Computed values

Task: estimate the r²SCAN+rVV10 result for a Cu dopant on a vanadium site (Cu_V) in Ta2VO6 (tantalum vanadium oxide) [P4_2/mnm] (1/4 substitution) (remark: not the ground state).
Answer: M_tot per cell 8 μ_B and maximum spin magnetic moment on a single atom 2.055 μ_B

Q: What does vdW-DF2 give for a two-dimensional (2D) nanosheet of YFBr2 [Immm] (2 layers thick)?
A: The ionization potential (IP) is 7.7 eV.

Q: What does MGGAC give for a (11-20) film of La2PdCuO6 (about 8 Å thick, with Se for the outermost O) (remark: doubtful: a missing or small moment may come from starting with too little spin, or none)?
A: The electron work function is 6.8 eV.

Q: What does SevenNet-0 (machine-learned potential) give for a neutral vacancy on the Ru sublattice (V_Ru) in Ru3Te8 (ruthenium telluride) [R-3] (Ru-rich case, periodic cell with 33 atoms)?
A: The energy of formation is 1.0 eV.